Computed values

1. SrRh2As2(100) surface (space group P21/c), 8.4 Å thick layer: DFT (PBEsol) vacuum work function 4.05 eV
2. Ca4SnP(101) surface (space group P4/mmm), 4.1 Å thick layer: DFT (PBEsol) vacuum work function 2.24 eV